formula & symmetry & method & result \\
\hline
RuWCN & Pmn2$_{1}$ & GGA-PBEsol & electronic density of states near the Fermi level (within about 0.2 eV) 0.415 states/eV per atom \\
Zr3STe5 & P3m1 & rVV10 & electronic density of states near the Fermi level (within about 0.2 eV) 0.288 states/eV per atom \\
TiAuZnAl & Pmmm & DFT-LDA & electronic density of states near the Fermi level (within about 0.2 eV) 0.534 states/eV per atom; mean Fermi velocity ⟨v$_{F}$⟩ 4.535 10⁵ m/s \\
TaNbMo$_{4}$ & P-3m1 & GGA-PBEsol & electronic density of states near the Fermi level (within about 0.2 eV) 0.502 states/eV per atom; arithmetic mean of the Voigt and Reuss shear moduli 101.9 GPa; Hill Young's modulus E$_{H}$ 269.5 GPa; single-crystal elastic constant C11 386.5 GPa; single-crystal elastic constant C12 178.6 GPa; single-crystal elastic constant C13 198.8 GPa \\